Relaxed structures from a DFT study of W at the coincidence interface of Rh(111) with two sheets of graphene

They can include metastable forms and reference structures, such as a clean host or a free molecule. Learned potentials proposed many of the starting structures, and made any amorphous part.

A periodic cell (C64Rh90W), relaxed in r2SCAN+rVV10 with the first 45 atoms held:
155
Lattice="9.3746 2.3196 0 -6.6962 6.9589 0 0 0 22.1977" pbc="T T T"
C -3.356 3.497 15.655
C 5.347 3.485 15.655
C 4 3.873 15.656
C 6.356 4.457 15.656
C 3.663 5.233 15.655
C 4.673 6.205 15.656
C 5.68 2.144 15.91
C 3.005 2.914 15.913
C 7.684 4.075 15.913
C -2.361 4.456 15.91
C 2.336 5.615 15.91
C 4.34 7.546 15.913
C 4.676 1.186 16.094
C 3.344 1.572 16.113
C 7.012 1.767 16.105
C -0.698 2.72 16.113
C 8.012 2.727 16.094
C 1.674 3.304 16.094
C -1.03 4.066 16.094
C 1.343 4.65 16.105
C -2.7 5.798 16.105
C -4.032 6.185 16.094
C 2.008 6.963 16.094
C 3.008 7.923 16.113
C 2.346 0.584 16.37
C 0.992 0.979 16.419
C 0.657 2.349 16.37
C 9.347 2.323 16.37
C -0.012 5.023 16.354
C -0.347 6.391 16.391
C -1.7 6.785 16.354
C 0.67 7.366 16.354
Rh 0.968 2.531 18.628
Rh 9.034 2.502 18.628
Rh -0.329 4.842 18.623
Rh -4.348 7.182 18.628
Rh -1.699 7.15 18.623
Rh 0.985 7.182 18.623
Rh -1.703 2.513 18.7
Rh 3.668 2.546 18.7
Rh 6.334 2.536 18.697
Rh -3.027 4.827 18.697
Rh 5.01 4.845 18.724
Rh 2.348 4.853 18.697
Rh 3.69 7.157 18.7
Rh 0.991 0.978 0.809
Rh 3.675 0.978 0.803
Rh -3.03 3.299 0.804
Rh -0.351 3.303 0.807
Rh 2.333 3.297 0.806
Rh 5.011 3.299 0.808
Rh 7.686 3.296 0.806
Rh -4.366 5.616 0.808
Rh -1.689 5.619 0.801
Rh 0.992 5.617 0.802
Rh 3.671 5.615 0.803
Rh -0.346 7.939 0.797
Rh 2.327 7.932 0.805
Rh -1.675 2.53 2.987
Rh 0.993 2.522 3.007
Rh 3.669 2.525 3.006
Rh 6.348 2.525 3.001
Rh 9.026 2.527 3.005
Rh -3.029 4.845 3.002
Rh -0.351 4.843 3.004
Rh 2.313 4.849 2.983
Rh 5.006 4.841 3
Rh -4.365 7.167 3.005
Rh -1.687 7.152 2.982
Rh 0.991 7.167 3.001
Rh 3.669 7.164 3.004
Rh -0.353 1.754 5.206
Rh 2.331 1.754 5.195
Rh 5.009 1.765 5.202
Rh -1.692 4.075 5.204
Rh 0.987 4.07 5.203
Rh 3.679 4.066 5.204
Rh 6.335 4.066 5.204
Rh -5.705 6.39 5.206
Rh -3.024 6.392 5.204
Rh -0.345 6.392 5.203
Rh 2.329 6.388 5.205
Rh 5.008 6.389 5.194
Rh 0.988 8.712 5.193
Rh 1.013 0.982 7.358
Rh 3.679 1.004 7.363
Rh -3.042 3.273 7.369
Rh -0.374 3.294 7.365
Rh 2.356 3.299 7.365
W 5.007 3.299 7.448
Rh 7.659 3.296 7.366
Rh -4.377 5.595 7.363
Rh -1.682 5.639 7.368
Rh 1.005 5.597 7.367
Rh 3.684 5.595 7.369
Rh -0.365 7.962 7.366
Rh 2.314 7.957 7.361
Rh -1.691 2.526 9.533
Rh 0.969 2.516 9.505
Rh 3.674 2.524 9.54
Rh 6.348 2.524 9.539
Rh 9.042 2.523 9.51
Rh -0.356 4.843 9.5
Rh 2.321 4.831 9.532
Rh 5.005 4.838 9.549
Rh -3.029 4.866 9.507
Rh 1 7.148 9.5
Rh -4.373 7.155 9.508
Rh -1.684 7.169 9.525
Rh 3.654 7.174 9.515
C 4.982 4.855 12.485
C 3.64 5.243 12.547
C 5.99 5.824 12.544
C 4.312 2.532 12.623
C 2.972 2.922 12.629
C -2.046 3.117 12.616
C 6.656 3.112 12.616
C 5.317 3.498 12.552
C 7.662 4.081 12.623
C 2.636 4.277 12.618
C -3.72 4.856 12.615
C 3.305 6.597 12.613
C 4.313 7.563 12.623
C 2.305 0.602 12.71
C 4.647 1.182 12.747
C -0.375 1.376 12.694
C 6.989 1.762 12.737
C 1.969 1.956 12.697
C 0.63 2.343 12.709
C 9.334 2.342 12.703
C -1.044 4.082 12.743
C 1.3 4.664 12.744
C -2.717 5.82 12.744
C -5.397 6.594 12.695
C 1.968 6.982 12.735
C 1.633 8.334 12.741
C 0.296 3.696 12.753
C -1.379 5.434 12.807
C 0.965 6.016 12.803
C -3.053 7.173 12.755
C -0.711 7.755 12.804
C -0.375 6.401 12.857
Rh 2.324 1.746 20.842
Rh 5.012 1.738 20.834
Rh -0.339 1.751 20.843
Rh -1.675 4.084 20.835
Rh 0.983 4.058 20.825
Rh 3.66 4.063 20.843
Rh 6.36 4.068 20.843
Rh -5.707 6.401 20.844
Rh -3.034 6.401 20.823
Rh -0.345 6.389 20.826
Rh 2.317 6.397 20.832
Rh 5.006 6.404 20.841
Rh 1.005 8.713 20.823

A periodic cell (C64Rh90W), relaxed in r2SCAN+rVV10 with the first 45 atoms held:
155
Lattice="9.3746 2.3196 0 -6.6962 6.9589 0 0 0 22.1977" pbc="T T T"
C -3.356 3.497 15.655
C 5.347 3.485 15.655
C 4 3.873 15.656
C 6.356 4.457 15.656
C 3.663 5.233 15.655
C 4.673 6.205 15.656
C 5.68 2.144 15.91
C 3.005 2.914 15.913
C 7.684 4.075 15.913
C -2.361 4.456 15.91
C 2.336 5.615 15.91
C 4.34 7.546 15.913
C 4.676 1.186 16.094
C 3.344 1.572 16.113
C 7.012 1.767 16.105
C -0.698 2.72 16.113
C 8.012 2.727 16.094
C 1.674 3.304 16.094
C -1.03 4.066 16.094
C 1.343 4.65 16.105
C -2.7 5.798 16.105
C -4.032 6.185 16.094
C 2.008 6.963 16.094
C 3.008 7.923 16.113
C 2.346 0.584 16.37
C 0.992 0.979 16.419
C 0.657 2.349 16.37
C 9.347 2.323 16.37
C -0.012 5.023 16.354
C -0.347 6.391 16.391
C -1.7 6.785 16.354
C 0.67 7.366 16.354
Rh 0.968 2.531 18.628
Rh 9.034 2.502 18.628
Rh -0.329 4.842 18.623
Rh -4.348 7.182 18.628
Rh -1.699 7.15 18.623
Rh 0.985 7.182 18.623
Rh -1.703 2.513 18.7
Rh 3.668 2.546 18.7
Rh 6.334 2.536 18.697
Rh -3.027 4.827 18.697
Rh 5.01 4.845 18.724
Rh 2.348 4.853 18.697
Rh 3.69 7.157 18.7
Rh 0.99 0.978 0.806
Rh 3.674 0.979 0.801
Rh -3.03 3.298 0.805
Rh -0.352 3.302 0.801
Rh 2.331 3.298 0.804
Rh 5.01 3.299 0.805
Rh 7.686 3.299 0.805
Rh -4.368 5.616 0.805
Rh -1.691 5.62 0.8
Rh 0.989 5.613 0.8
Rh 3.669 5.614 0.804
Rh -0.345 7.938 0.8
Rh 2.328 7.932 0.801
Rh -1.688 2.521 3
Rh 0.988 2.522 3
Rh 3.663 2.525 3
Rh 6.349 2.525 2.997
Rh 9.028 2.526 3.001
Rh -3.03 4.847 2.998
Rh -0.347 4.844 2.987
Rh 2.327 4.842 2.998
Rh 5.007 4.844 2.998
Rh -4.37 7.167 3
Rh -1.692 7.162 2.987
Rh 0.988 7.167 2.987
Rh 3.669 7.167 3
Rh 5.005 1.736 5.167
Rh -0.355 1.756 5.199
Rh 2.332 1.753 5.199
Rh -1.677 4.08 5.168
Rh 0.995 4.075 5.195
Rh 3.669 4.071 5.198
Rh 6.345 4.074 5.198
Rh -5.71 6.387 5.199
Rh -3.031 6.383 5.194
Rh -0.352 6.391 5.188
Rh 2.312 6.399 5.167
Rh 5.003 6.39 5.198
Rh 0.981 8.716 5.195
Rh 0.987 0.978 7.366
Rh 3.672 0.977 7.356
Rh -3.039 3.294 7.396
Rh -0.354 3.304 7.356
Rh 2.322 3.294 7.366
Rh 5.006 3.307 7.396
Rh 7.689 3.296 7.367
Rh -4.371 5.624 7.367
Rh -1.691 5.62 7.359
Rh 0.985 5.618 7.357
Rh 3.672 5.613 7.396
Rh -0.351 7.937 7.358
Rh 2.323 7.933 7.357
W 5.004 4.843 9.429
Rh -1.713 2.507 9.541
Rh 1.004 2.521 9.52
Rh 6.342 2.537 9.534
Rh 9.015 2.541 9.521
Rh 3.661 2.551 9.54
Rh -3.042 4.836 9.534
Rh -0.385 4.841 9.511
Rh 2.336 4.837 9.533
Rh -4.383 7.148 9.521
Rh 1.004 7.135 9.51
Rh -1.678 7.192 9.511
Rh 3.69 7.15 9.542
C 5.004 4.84 12.501
C 4.334 2.516 12.64
C 2.995 2.906 12.647
C -2.023 3.101 12.638
C 6.678 3.096 12.642
C 5.34 3.482 12.568
C 2.658 4.262 12.636
C -3.697 4.842 12.637
C 3.661 5.228 12.565
C 6.013 5.809 12.565
C 3.328 6.582 12.636
C 4.335 7.547 12.647
C 2.327 0.587 12.733
C -0.353 1.361 12.723
C 1.992 1.94 12.721
C 0.652 2.328 12.732
C 9.356 2.327 12.735
C 7.684 4.066 12.651
C -5.375 6.579 12.721
C 4.67 1.167 12.761
C 7.012 1.747 12.765
C 0.318 3.681 12.768
C -1.021 4.067 12.758
C 1.322 4.648 12.758
C -1.357 5.419 12.816
C -2.695 5.805 12.76
C 0.987 6 12.816
C 1.991 6.967 12.759
C -3.03 7.158 12.77
C -0.688 7.739 12.82
C 1.655 8.319 12.772
C -0.352 6.386 12.868
Rh 2.324 1.746 20.84
Rh 5.012 1.738 20.832
Rh -0.34 1.75 20.841
Rh -1.678 4.082 20.832
Rh 0.985 4.06 20.823
Rh 3.66 4.064 20.842
Rh 6.36 4.067 20.842
Rh -5.709 6.401 20.841
Rh -3.035 6.402 20.823
Rh -0.349 6.392 20.825
Rh 2.316 6.396 20.833
Rh 5.006 6.404 20.842
Rh 1.004 8.712 20.823

A periodic cell (C64Rh90W), relaxed in r2SCAN+rVV10 with the first 45 atoms held:
155
Lattice="9.3746 2.3196 0 -6.6962 6.9589 0 0 0 22.1977" pbc="T T T"
C -3.356 3.497 15.655
C 5.347 3.485 15.655
C 4 3.873 15.656
C 6.356 4.457 15.656
C 3.663 5.233 15.655
C 4.673 6.205 15.656
C 5.68 2.144 15.91
C 3.005 2.914 15.913
C 7.684 4.075 15.913
C -2.361 4.456 15.91
C 2.336 5.615 15.91
C 4.34 7.546 15.913
C 4.676 1.186 16.094
C 3.344 1.572 16.113
C 7.012 1.767 16.105
C -0.698 2.72 16.113
C 8.012 2.727 16.094
C 1.674 3.304 16.094
C -1.03 4.066 16.094
C 1.343 4.65 16.105
C -2.7 5.798 16.105
C -4.032 6.185 16.094
C 2.008 6.963 16.094
C 3.008 7.923 16.113
C 2.346 0.584 16.37
C 0.992 0.979 16.419
C 0.657 2.349 16.37
C 9.347 2.323 16.37
C -0.012 5.023 16.354
C -0.347 6.391 16.391
C -1.7 6.785 16.354
C 0.67 7.366 16.354
Rh 0.968 2.531 18.628
Rh 9.034 2.502 18.628
Rh -0.329 4.842 18.623
Rh -4.348 7.182 18.628
Rh -1.699 7.15 18.623
Rh 0.985 7.182 18.623
Rh -1.703 2.513 18.7
Rh 3.668 2.546 18.7
Rh 6.334 2.536 18.697
Rh -3.027 4.827 18.697
Rh 5.01 4.845 18.724
Rh 2.348 4.853 18.697
Rh 3.69 7.157 18.7
Rh 0.994 0.98 0.809
Rh 3.677 0.978 0.8
Rh -3.028 3.298 0.802
Rh -0.35 3.305 0.804
Rh 2.332 3.3 0.804
Rh 5.011 3.3 0.801
Rh 7.685 3.3 0.803
Rh -4.366 5.613 0.808
Rh -1.687 5.618 0.799
Rh 0.99 5.618 0.799
Rh 3.669 5.614 0.801
Rh -0.349 7.938 0.797
Rh 2.325 7.935 0.805
Rh -1.688 2.523 3
Rh 0.989 2.527 3.002
Rh 3.667 2.527 2.998
Rh 6.349 2.524 2.994
Rh 9.026 2.522 2.993
Rh -3.024 4.848 2.997
Rh -0.35 4.845 2.998
Rh 2.326 4.844 2.996
Rh 5.008 4.844 2.992
Rh -4.37 7.172 2.993
Rh -1.688 7.168 2.995
Rh 0.99 7.163 2.996
Rh 3.675 7.168 2.992
Rh -0.351 1.736 5.168
Rh 2.324 1.761 5.196
Rh 5.005 1.752 5.197
Rh -1.688 4.071 5.197
Rh 0.991 4.077 5.195
Rh 3.667 4.079 5.198
Rh 6.349 4.073 5.198
Rh -5.706 6.392 5.189
Rh -3.042 6.402 5.166
Rh -0.352 6.393 5.195
Rh 2.344 6.401 5.167
Rh 5.015 6.393 5.195
Rh 0.986 8.705 5.194
Rh 0.991 0.978 7.353
Rh 3.664 0.976 7.357
Rh -3.036 3.296 7.37
Rh -0.348 3.306 7.387
Rh 2.336 3.295 7.369
Rh 5.007 3.302 7.375
Rh 7.692 3.299 7.358
Rh -4.373 5.62 7.356
Rh -1.686 5.615 7.388
Rh 0.984 5.615 7.389
Rh 3.667 5.625 7.361
Rh -0.35 7.947 7.368
Rh 2.33 7.942 7.356
W -0.355 4.848 9.411
Rh 0.971 2.539 9.531
Rh 3.656 2.541 9.528
Rh 6.347 2.503 9.522
Rh 9.041 2.548 9.512
Rh -1.693 2.56 9.54
Rh 2.297 4.819 9.538
Rh 5.029 4.849 9.541
Rh -3.009 4.856 9.533
Rh -4.35 7.148 9.511
Rh 0.98 7.14 9.529
Rh -1.659 7.156 9.53
Rh 3.636 7.163 9.518
C 5.038 4.885 12.489
C 4.368 2.561 12.627
C 3.028 2.951 12.639
C -1.99 3.147 12.647
C 6.712 3.142 12.635
C -3.329 3.534 12.566
C 5.373 3.528 12.555
C 2.692 4.307 12.634
C -3.663 4.886 12.639
C -5.006 5.273 12.643
C 3.695 5.273 12.556
C 3.361 6.627 12.632
C 0.015 0.053 12.732
C 2.361 0.632 12.733
C -0.319 1.406 12.726
C -1.657 1.792 12.651
C 2.025 1.986 12.72
C 0.686 2.373 12.741
C -5.341 6.624 12.718
C 4.704 1.212 12.762
C 7.045 1.792 12.764
C 0.352 3.726 12.789
C -0.988 4.112 12.78
C 1.357 4.694 12.776
C -1.323 5.465 12.842
C -2.662 5.85 12.774
C 1.022 6.046 12.839
C 2.025 7.012 12.765
C -2.997 7.203 12.777
C -0.655 7.785 12.831
C 1.689 8.365 12.773
C -0.318 6.432 12.895
Rh 2.323 1.746 20.842
Rh 5.01 1.739 20.831
Rh -0.338 1.75 20.842
Rh -1.676 4.081 20.833
Rh 0.986 4.06 20.823
Rh 3.661 4.065 20.84
Rh 6.361 4.067 20.84
Rh -5.707 6.401 20.844
Rh -3.035 6.402 20.823
Rh -0.348 6.392 20.824
Rh 2.317 6.398 20.832
Rh 5.007 6.405 20.841
Rh 1.006 8.712 20.823

A slab (C64Rh90W), relaxed in r2SCAN+rVV10 with the first 45 atoms held:
155
Lattice="9.3746 2.3196 0 -6.6962 6.9589 0 0 0 32.23" pbc="T T F"
C -3.356 3.497 9.67
C 5.347 3.485 9.67
C 4 3.873 9.671
C 6.356 4.457 9.671
C 3.663 5.233 9.67
C 4.673 6.205 9.671
C 5.68 2.144 9.925
C 3.005 2.914 9.928
C 7.684 4.075 9.928
C -2.361 4.456 9.925
C 2.336 5.615 9.925
C 4.34 7.546 9.928
C 4.676 1.186 10.109
C 3.344 1.572 10.128
C 7.012 1.767 10.12
C -0.698 2.72 10.128
C 8.012 2.727 10.109
C 1.674 3.304 10.109
C -1.03 4.066 10.109
C 1.343 4.65 10.12
C -2.7 5.798 10.12
C -4.032 6.185 10.109
C 2.008 6.963 10.109
C 3.008 7.923 10.128
C 2.346 0.584 10.385
C 0.992 0.979 10.434
C 0.657 2.349 10.385
C 9.347 2.323 10.385
C -0.012 5.023 10.369
C -0.347 6.391 10.406
C -1.7 6.785 10.369
C 0.67 7.366 10.369
Rh 0.968 2.531 12.643
Rh 9.034 2.502 12.643
Rh -0.329 4.842 12.638
Rh -4.348 7.182 12.643
Rh -1.699 7.15 12.638
Rh 0.985 7.182 12.638
Rh -1.703 2.513 12.715
Rh 3.668 2.546 12.715
Rh 6.334 2.536 12.712
Rh -3.027 4.827 12.712
Rh 5.01 4.845 12.739
Rh 2.348 4.853 12.712
Rh 3.69 7.157 12.715
C 5.467 3.498 6.545
C 5.132 4.852 6.512
C 3.792 5.239 6.535
C -1.565 1.759 6.627
C 4.462 2.532 6.589
C 3.123 2.918 6.602
C -1.899 3.112 6.608
C 6.805 3.112 6.604
C -3.238 3.499 6.551
C 2.788 4.272 6.582
C -3.573 4.852 6.599
C -4.912 5.238 6.612
C 3.457 6.592 6.589
C -0.226 1.373 6.687
C 2.119 1.953 6.671
C 0.779 2.339 6.688
C 0.444 3.692 6.683
C -0.895 4.078 6.672
C 1.45 4.658 6.655
C -1.23 5.432 6.693
C -2.569 5.818 6.667
C 1.115 6.012 6.682
C -0.225 6.398 6.714
C -5.247 6.591 6.678
C -6.587 6.978 6.693
C 2.119 6.978 6.659
C -2.904 7.172 6.68
C -4.243 7.558 6.684
C -0.56 7.752 6.689
C -1.899 8.139 6.661
C 1.784 8.331 6.686
C 0.444 8.719 6.669
Rh 5.011 1.738 14.849
Rh -1.674 4.08 14.85
Rh 0.987 4.06 14.839
Rh -3.033 6.402 14.84
Rh -0.346 6.392 14.841
Rh 2.32 6.398 14.848
Rh 1.007 8.716 14.842
Rh -0.335 1.747 14.862
Rh 2.324 1.746 14.858
Rh 3.661 4.064 14.86
Rh 6.362 4.066 14.858
Rh -5.708 6.399 14.862
Rh 5.009 6.404 14.858
Rh 0.995 0.98 17.026
Rh 3.678 0.978 17.018
Rh -3.028 3.301 17.018
Rh -0.348 3.306 17.019
Rh 2.333 3.3 17.024
Rh 5.011 3.3 17.021
Rh 7.686 3.302 17.025
Rh -4.363 5.616 17.021
Rh -1.686 5.619 17.017
Rh 0.992 5.617 17.012
Rh 3.672 5.616 17.02
Rh -0.348 7.938 17.012
Rh 2.327 7.932 17.022
Rh -1.682 2.511 19.203
Rh 0.992 2.528 19.224
Rh 3.668 2.523 19.22
Rh 6.351 2.521 19.217
Rh 9.032 2.526 19.228
Rh -0.349 4.848 19.216
Rh 2.326 4.848 19.215
Rh 5.014 4.847 19.212
Rh -3.019 4.85 19.217
Rh -4.377 7.173 19.205
Rh -1.686 7.164 19.216
Rh 1.006 7.173 19.198
Rh 3.677 7.168 19.222
Rh -0.342 1.754 21.424
Rh 2.334 1.752 21.425
Rh 5.012 1.753 21.409
Rh -1.683 4.085 21.419
Rh 0.994 4.077 21.409
Rh 3.674 4.074 21.419
Rh 6.354 4.074 21.419
Rh -5.702 6.388 21.423
Rh -3.011 6.385 21.419
Rh -0.354 6.388 21.418
Rh 2.333 6.395 21.42
Rh 5.015 6.391 21.409
Rh 0.992 8.715 21.418
Rh 1.01 0.961 23.588
Rh 3.69 0.958 23.585
Rh -3.011 3.325 23.585
Rh -0.359 3.325 23.586
Rh 2.318 3.32 23.582
Rh 5.004 3.277 23.58
Rh 7.701 3.323 23.588
Rh -4.334 5.621 23.585
Rh 0.967 5.62 23.587
Rh 3.698 5.624 23.58
Rh -0.356 7.915 23.586
Rh 2.309 7.937 23.587
W -1.683 5.62 23.669
Rh -1.683 2.531 25.748
Rh 1.006 2.519 25.722
Rh 3.662 2.54 25.726
Rh 6.352 2.543 25.722
Rh 9.029 2.529 25.724
Rh 5.007 4.834 25.726
Rh 2.348 4.851 25.726
Rh -4.361 7.163 25.748
Rh 0.99 7.168 25.749
Rh 3.66 7.162 25.722
Rh -3.014 4.853 25.758
Rh -0.355 4.854 25.759
Rh -1.685 7.157 25.759

A slab (C64Rh91W), relaxed in r2SCAN+rVV10 with the first 45 atoms held:
156
Lattice="9.3746 2.3196 0 -6.6962 6.9589 0 0 0 32.23" pbc="T T F"
C -3.356 3.497 9.67
C 5.347 3.485 9.67
C 4 3.873 9.671
C 6.356 4.457 9.671
C 3.663 5.233 9.67
C 4.673 6.205 9.671
C 5.68 2.144 9.925
C 3.005 2.914 9.928
C 7.684 4.075 9.928
C -2.361 4.456 9.925
C 2.336 5.615 9.925
C 4.34 7.546 9.928
C 4.676 1.186 10.109
C 3.344 1.572 10.128
C 7.012 1.767 10.12
C -0.698 2.72 10.128
C 8.012 2.727 10.109
C 1.674 3.304 10.109
C -1.03 4.066 10.109
C 1.343 4.65 10.12
C -2.7 5.798 10.12
C -4.032 6.185 10.109
C 2.008 6.963 10.109
C 3.008 7.923 10.128
C 2.346 0.584 10.385
C 0.992 0.979 10.434
C 0.657 2.349 10.385
C 9.347 2.323 10.385
C -0.012 5.023 10.369
C -0.347 6.391 10.406
C -1.7 6.785 10.369
C 0.67 7.366 10.369
Rh 0.968 2.531 12.643
Rh 9.034 2.502 12.643
Rh -0.329 4.842 12.638
Rh -4.348 7.182 12.643
Rh -1.699 7.15 12.638
Rh 0.985 7.182 12.638
Rh -1.703 2.513 12.715
Rh 3.668 2.546 12.715
Rh 6.334 2.536 12.712
Rh -3.027 4.827 12.712
Rh 5.01 4.845 12.739
Rh 2.348 4.853 12.712
Rh 3.69 7.157 12.715
W 2.214 5.618 4.996
C 5.354 3.459 6.528
C 5.034 4.806 6.492
C 6.022 5.774 6.525
C 4.342 2.486 6.59
C 3.009 2.857 6.618
C -2.016 3.07 6.585
C 6.689 3.072 6.586
C 7.692 4.038 6.602
C 2.672 4.222 6.649
C -3.69 4.818 6.585
C -5.016 5.214 6.613
C 3.683 5.196 6.573
C 3.347 6.558 6.647
C -0.346 1.333 6.677
C 2.005 1.909 6.688
C 0.656 2.297 6.7
C 0.311 3.637 6.713
C -1.016 4.032 6.683
C -1.353 5.395 6.715
C -2.688 5.779 6.666
C -5.36 6.552 6.685
C -3.022 7.131 6.686
C -4.359 7.517 6.69
C -0.684 7.711 6.717
C -2.019 8.097 6.669
C 1.66 8.312 6.712
C 0.327 8.684 6.684
C 2.666 9.261 6.699
C 1.326 4.611 6.754
C 0.987 5.974 6.797
C -0.365 6.364 6.765
C 2 6.946 6.75
Rh 5.012 1.739 14.85
Rh -1.675 4.08 14.85
Rh 0.987 4.06 14.84
Rh -3.033 6.403 14.84
Rh -0.346 6.392 14.84
Rh 2.319 6.397 14.849
Rh 1.006 8.713 14.84
Rh -0.337 1.749 14.86
Rh 2.325 1.746 14.86
Rh 3.661 4.064 14.859
Rh 6.361 4.068 14.858
Rh -5.705 6.401 14.859
Rh 5.008 6.404 14.859
Rh 0.992 0.98 17.024
Rh 3.676 0.979 17.02
Rh -3.028 3.3 17.02
Rh -0.35 3.305 17.02
Rh 2.332 3.3 17.023
Rh 5.011 3.301 17.021
Rh 7.687 3.3 17.023
Rh -4.365 5.618 17.023
Rh -1.687 5.619 17.014
Rh 0.992 5.618 17.014
Rh 3.671 5.617 17.02
Rh -0.347 7.939 17.014
Rh 2.327 7.934 17.02
Rh -1.684 2.524 19.218
Rh 0.991 2.525 19.221
Rh 3.668 2.526 19.218
Rh 6.352 2.523 19.214
Rh 9.031 2.527 19.22
Rh -0.348 4.845 19.213
Rh 2.328 4.846 19.213
Rh 5.01 4.846 19.211
Rh -3.023 4.85 19.213
Rh -4.365 7.168 19.221
Rh -1.686 7.167 19.213
Rh 0.994 7.165 19.213
Rh 3.673 7.169 19.218
Rh -0.347 1.754 21.417
Rh 2.334 1.755 21.417
Rh 5.012 1.754 21.412
Rh -1.685 4.073 21.412
Rh 0.994 4.075 21.412
Rh 3.673 4.074 21.412
Rh 6.35 4.073 21.412
Rh -5.702 6.392 21.417
Rh -3.022 6.392 21.412
Rh -0.345 6.393 21.411
Rh 2.333 6.393 21.412
Rh 5.012 6.392 21.412
Rh 0.993 8.712 21.412
Rh 0.994 0.981 23.585
Rh 3.673 0.981 23.584
Rh -3.024 3.301 23.583
Rh -0.346 3.302 23.584
Rh 2.333 3.302 23.585
Rh 5.011 3.3 23.583
Rh 7.689 3.3 23.585
Rh -4.362 5.62 23.585
Rh -1.684 5.62 23.585
Rh 0.993 5.621 23.585
Rh 3.672 5.621 23.582
Rh -0.346 7.939 23.585
Rh 2.332 7.94 23.584
Rh -1.686 2.528 25.733
Rh 0.993 2.529 25.733
Rh 3.671 2.529 25.733
Rh 6.349 2.529 25.733
Rh 9.028 2.529 25.733
Rh -3.025 4.848 25.733
Rh -0.347 4.848 25.734
Rh 2.332 4.849 25.733
Rh 5.01 4.848 25.732
Rh -4.365 7.168 25.733
Rh -1.687 7.168 25.734
Rh 0.993 7.168 25.734
Rh 3.672 7.168 25.733

A slab (C64Rh91W), relaxed in r2SCAN+rVV10 with the first 45 atoms held:
156
Lattice="9.3746 2.3196 0 -6.6962 6.9589 0 0 0 32.23" pbc="T T F"
C -3.356 3.497 9.67
C 5.347 3.485 9.67
C 4 3.873 9.671
C 6.356 4.457 9.671
C 3.663 5.233 9.67
C 4.673 6.205 9.671
C 5.68 2.144 9.925
C 3.005 2.914 9.928
C 7.684 4.075 9.928
C -2.361 4.456 9.925
C 2.336 5.615 9.925
C 4.34 7.546 9.928
C 4.676 1.186 10.109
C 3.344 1.572 10.128
C 7.012 1.767 10.12
C -0.698 2.72 10.128
C 8.012 2.727 10.109
C 1.674 3.304 10.109
C -1.03 4.066 10.109
C 1.343 4.65 10.12
C -2.7 5.798 10.12
C -4.032 6.185 10.109
C 2.008 6.963 10.109
C 3.008 7.923 10.128
C 2.346 0.584 10.385
C 0.992 0.979 10.434
C 0.657 2.349 10.385
C 9.347 2.323 10.385
C -0.012 5.023 10.369
C -0.347 6.391 10.406
C -1.7 6.785 10.369
C 0.67 7.366 10.369
Rh 0.968 2.531 12.643
Rh 9.034 2.502 12.643
Rh -0.329 4.842 12.638
Rh -4.348 7.182 12.643
Rh -1.699 7.15 12.638
Rh 0.985 7.182 12.638
Rh -1.703 2.513 12.715
Rh 3.668 2.546 12.715
Rh 6.334 2.536 12.712
Rh -3.027 4.827 12.712
Rh 5.01 4.845 12.739
Rh 2.348 4.853 12.712
Rh 3.69 7.157 12.715
W 0.598 7.308 5.076
C 5.312 3.47 6.541
C 4.977 4.821 6.489
C 3.64 5.207 6.541
C 5.981 5.787 6.513
C 4.301 2.498 6.608
C 2.965 2.884 6.618
C -2.056 3.081 6.574
C 6.645 3.099 6.607
C 7.65 4.05 6.612
C 2.63 4.234 6.608
C -3.728 4.818 6.576
C 3.321 6.553 6.607
C 4.309 7.522 6.613
C 2.296 0.568 6.694
C 4.619 1.153 6.699
C -0.377 1.341 6.689
C 6.981 1.738 6.748
C 1.962 1.92 6.684
C 0.625 2.305 6.693
C 9.343 2.321 6.708
C 0.292 3.655 6.703
C -1.057 4.044 6.67
C 1.299 4.604 6.698
C -1.401 5.385 6.712
C -2.727 5.78 6.672
C -5.402 6.563 6.689
C 1.974 6.942 6.749
C -3.064 7.143 6.704
C 0.962 5.967 6.784
C -0.389 6.359 6.815
C -0.728 7.723 6.787
C 1.635 8.306 6.765
Rh 5.012 1.739 14.85
Rh -1.675 4.08 14.85
Rh 0.987 4.06 14.84
Rh -3.033 6.403 14.84
Rh -0.346 6.392 14.84
Rh 2.319 6.397 14.849
Rh 1.006 8.713 14.84
Rh -0.337 1.749 14.86
Rh 2.325 1.746 14.86
Rh 3.661 4.064 14.859
Rh 6.361 4.068 14.859
Rh -5.705 6.401 14.859
Rh 5.008 6.404 14.859
Rh 0.992 0.98 17.024
Rh 3.677 0.979 17.02
Rh -3.028 3.3 17.02
Rh -0.35 3.305 17.02
Rh 2.332 3.3 17.023
Rh 5.011 3.301 17.02
Rh 7.687 3.3 17.023
Rh -4.365 5.617 17.023
Rh -1.687 5.619 17.014
Rh 0.992 5.618 17.014
Rh 3.671 5.617 17.02
Rh -0.347 7.939 17.014
Rh 2.327 7.934 17.02
Rh -1.684 2.524 19.218
Rh 0.991 2.525 19.221
Rh 3.668 2.526 19.218
Rh 6.352 2.523 19.214
Rh 9.031 2.527 19.22
Rh -0.348 4.845 19.213
Rh 2.328 4.846 19.213
Rh 5.01 4.846 19.211
Rh -3.023 4.85 19.213
Rh -4.365 7.168 19.221
Rh -1.686 7.167 19.213
Rh 0.994 7.165 19.213
Rh 3.672 7.169 19.218
Rh -0.347 1.754 21.417
Rh 2.334 1.755 21.417
Rh 5.012 1.754 21.412
Rh -1.685 4.073 21.412
Rh 0.994 4.075 21.412
Rh 3.673 4.074 21.412
Rh 6.35 4.073 21.412
Rh -5.702 6.392 21.417
Rh -3.022 6.392 21.412
Rh -0.345 6.393 21.411
Rh 2.333 6.393 21.412
Rh 5.012 6.392 21.412
Rh 0.993 8.711 21.412
Rh 0.994 0.981 23.584
Rh 3.673 0.98 23.584
Rh -3.024 3.3 23.582
Rh -0.346 3.301 23.584
Rh 2.333 3.301 23.585
Rh 5.011 3.3 23.582
Rh 7.689 3.3 23.585
Rh -4.363 5.62 23.585
Rh -1.684 5.62 23.585
Rh 0.993 5.621 23.585
Rh 3.672 5.621 23.582
Rh -0.346 7.939 23.585
Rh 2.332 7.939 23.584
Rh -1.687 2.528 25.733
Rh 0.993 2.528 25.733
Rh 3.671 2.529 25.733
Rh 6.348 2.529 25.733
Rh 9.028 2.529 25.733
Rh -3.025 4.847 25.733
Rh -0.347 4.848 25.734
Rh 2.332 4.849 25.733
Rh 5.01 4.848 25.732
Rh -4.365 7.167 25.733
Rh -1.687 7.168 25.734
Rh 0.993 7.168 25.734
Rh 3.672 7.168 25.733
